Computed values

r2SCAN meta-GGA gives Au₄Sn (space group No. 12) a second-order elastic constant C44 of 30.1 GPa, a second-order elastic constant C55 of 12.6 GPa, a second-order elastic constant C66 of 21.0 GPa, a second-order elastic constant C15 of -2.2 GPa, a second-order elastic constant C25 of -2.9 GPa and a second-order elastic constant C35 of -14.9 GPa.
r²SCAN+rVV10 predicts that Sr6Bi2AsSe (space group P21/c) has a net spin moment with SOC of 0.97 μB per formula unit.
r²SCAN+U+rVV10 gives MnWO4 (space group C2/c) an occupation n_3d per Mn atom of 5.1, a centre of gravity of the occupied Mn 3d states with respect to the top of the valence band of -2.07 eV, an occupation n_5d per W atom of 3.0, a centre of gravity of the occupied W 5d states with respect to the top of the valence band of -5.11 eV, an occupation n_2p per O atom of 4.9 and a centre of gravity of the occupied O 2p states with respect to the top of the valence band of -3.57 eV.
r2SCAN meta-GGA gives Ba₃In₃Ga (space group No. 12) a calculated E_gap of 0.0 eV.
r2SCAN meta-GGA predicts that Tm2Cu(SO4)2(TeO3)2 (space group P-1) has a Cu-site m_spin magnitude (incl. SOC, excl. 4f moments) of 0.68 Bohr magnetons.
r2SCAN meta-GGA predicts that LaPdAgAu (space group R3m) has an occupation n_4d per Ag atom of 9.8, a mean energy of the filled silver 4d states measured from the Fermi level of -4.65 eV, an occupation n_5d per Au atom of 9.6 and a mean energy of the filled gold 5d states measured from the Fermi level of -4.69 eV.
r2SCAN meta-GGA gives Cs₂TlGa₃F₁₂ (space group No. 166) an occupation n_4s per Ga atom of 0.4, a centre of gravity of the occupied Ga 4s states with respect to the top of the valence band of -6.70 eV, an occupation n_4p per Ga atom of 0.6, a centre of gravity of the occupied Ga 4p states with respect to the top of the valence band of -4.71 eV, an occupation n_2p per F atom of 5.6 and a centre of gravity of the occupied F 2p states with respect to the top of the valence band of -3.06 eV.
HSE06 hybrid DFT gives RbInAs (space group No. 12) a calculated lowest direct bandgap of 1.20 eV and a calculated band gap with SOC of 0.90 eV.
r2SCAN meta-GGA predicts that SrIn3Ga (space group I4mm) has a CIELAB lightness L* of 83, a CIELAB a* of -1, a b* (CIELAB color) of -3 and a colour coordinate C* (CIELAB) of 4.
r²SCAN+U predicts that Ag2FeCrO4 (space group P-3m1) has an occupation n_4d per Ag atom of 9.7, a centre of gravity of the occupied Ag 4d states with respect to the top of the valence band of -3.55 eV, an occupation n_3d per Fe atom of 5.6, a centre of gravity of the occupied Fe 3d states with respect to the top of the valence band of -6.48 eV, an occupation n_3d per Cr atom of 4.1 and a centre of gravity of the occupied Cr 3d states with respect to the top of the valence band of -2.41 eV.
r²SCAN+rVV10 gives Rb₂PuI₆ (space group No. 2) a centre of gravity of the occupied I 5p states with respect to the top of the valence band of -1.33 eV.
r2SCAN meta-GGA gives LaCo₂Ru (space group No. 160) a magnetization M of 0.0 μB per atom.
r2SCAN meta-GGA predicts that Na₂SeF₆ (space group No. 162) has an electron effective mass in the ab plane of 1.7 m0 and a c-axis electron effective mass of 2.1 m0.
r2SCAN meta-GGA gives FeRhAs (space group P21/m) a magnitude of the As quadrupole coupling constant of 44.2 MHz and a highest NQR transition frequency for As of 22.4 MHz.
r2SCAN meta-GGA predicts that Y2RuGaC (space group P4/mmm) has a plasma frequency of 4.41 eV, a Fermi velocity vF (rms) of 5.19 ×10⁵ m/s, an electrical resistivity times electron MFP of 14.1 ×10⁻¹⁶ Ω m², a lowest Drude plasma frequency of 4.01 eV, a highest plasma frequency ωp in any direction of 5.13 eV and an electrical resistivity times electron mean free path (ρ·λ) for transport along the best axis of 10.8 ×10⁻¹⁶ Ω m².
r²SCAN+U gives Cu2Te2O5Cl2 (space group P-4) a Vzz at the Cl nucleus of 11.7 ×10²¹ V/m², an EFG asymmetry parameter η at the Cl site of 0.27, a magnitude of the Cl quadrupole coupling constant of 23.1 MHz and a highest NQR transition frequency for Cl of 11.7 MHz.
r2SCAN meta-GGA gives Y₂Rh₃Sb (space group No. 194) a mean Bader atomic volume of yttrium of 15.1 Å3, a mean Bader atomic volume of rhodium of 20.7 Å3 and a mean Bader atomic volume of antimony of 20.9 Å3.
r2SCAN meta-GGA predicts that MnCoRuGa (space group F-43m) has a formation energy per atom of -0.3 eV atom⁻¹.
HSE06 hybrid DFT predicts that K3AuGe4 (space group Pmmn) has a calculated lowest direct bandgap of 1.32 eV, a calculated band gap with SOC of 1.13 eV and a calculated smallest direct gap including spin–orbit coupling (SOC) of 1.26 eV.
r2SCAN meta-GGA predicts that BaNiRh₂ (space group No. 166) has a mean atomic volume of 22 Å³ per atom.
r²SCAN+rVV10 predicts that C7H7FN2S (space group P21/c) has a me* (DOS) of 7.0 m0, a CB effective density of states at room temperature of 4.7e+20 per cm³, an energy offset of the second conduction band from the first of 0.00 eV, a mh* of 15 m0, a mdh* of 12 m0 and an effective density of states in the valence band at room temperature of 1.1e+21 per cm³.
r²SCAN+U predicts that YWO₄ (space group No. 5) has a magnetization M of 0.0 μB per atom.
r2SCAN meta-GGA predicts that MgPdAuSn (space group No. 216) has a ⟨q_Bader⟩(Mg) of 1.63 e, a ⟨q_Bader⟩(Pd) of -0.85 e, a ⟨q_Bader⟩(Au) of -1.20 e and a ⟨q_Bader⟩(Sn) of 0.42 e.
r2SCAN meta-GGA predicts that TaWGe (space group P-62m) has a calculated E_gap of 0.0 eV.